Simulation summary

triclinic ordered In0.5Al0.25Ga0.25Se (P1) by DFT-HSE06 => heat of formation -0.67 eV atom⁻¹